Computed values

[DFT (PBEsol)] NbZn2Ga (P4/mmm): cell volume per atom = 14.7 A^3/atom
[rVV10] VMoNbS6 (Cm, No. 8): cell volume per atom = 18.6 A^3/atom
[optB88-vdW] scheelite-type BaWO4 (I41/a): cell volume per atom = 16.8 A^3/atom
[r²SCAN+D3(BJ)-ATM] AlGa3N3P (Cm, No. 8): cell volume per atom = 13.1 A^3/atom
[PET-OMat-S (machine-learned potential)] γ-TiAl (P4/mmm): cell volume per atom = 16.2 A^3/atom
[DFT-LDA] SrCoZn6 (P4/mmm) (remark: doubtful): cell volume per atom = 16.7 A^3/atom
[PET-OMAD-S (machine-learned potential)] C3Si5Ge8 (R3m, No. 160): cell volume per atom = 17.6 A^3/atom
[PET-OMat-S (machine-learned potential)] Cr3CoSn2 (P4mm, No. 99): cell volume per atom = 15.1 A^3/atom
[DFT (PBEsol)] Zn2Pt5Cu (I4/mmm, No. 139): cell volume per atom = 14.1 A^3/atom
[PET-OMat-S (machine-learned potential)] CsCl-type CoSi, +0.5% uniaxial strain along [001]: cell volume per atom = 10.8 A^3/atom
[MACE-MPA-0 (machine-learned potential)] Mg3CdO4 (R-3m, No. 166): cell volume per atom = 10.6 A^3/atom
[DFT-LDA] KTl3Br4 (Pm-3m, No. 221): cell volume per atom = 32.9 A^3/atom